Task: estimate the r2SCAN result for NaSrP (P-62m).
Answer: CBM effective mass 0.35 m0

Task: estimate the r2SCAN+rVV10 result for BiNbO2Cl4 (Pm, no. 6).
Answer: CBM effective mass 0.84 m0

Task: estimate the r2SCAN result for Tl2HgSiS4 (I-42m, no. 121).
Answer: CBM effective mass 0.44 m0

Task: estimate the r2SCAN result for Sn3Se2S (P2_1/m, no. 11).
Answer: CBM effective mass 0.16 m0

Task: estimate the r2SCAN+rVV10 result for TlGe2IBr4 (I4/mcm, no. 140).
Answer: CBM effective mass 0.24 m0

Task: estimate the r2SCAN result for BaAg2GeS4 (I-42m, no. 121).
Answer: CBM effective mass 0.24 m0

Task: estimate the r2SCAN result for 3R-MoS2 (R3m, no. 160).
Answer: CBM effective mass 0.60 m0
In the lab, MoS2 (P63/mmc) shows an electron mass of 0.85 m_e (approximate, electron-doped surface layer, density of order 1e13 cm-2, ARPES).

Task: estimate the r2SCAN, without spin-orbit coupling result for CaIn2P2 (P6_3/mmc, no. 194).
Answer: CBM effective mass 0.29 m0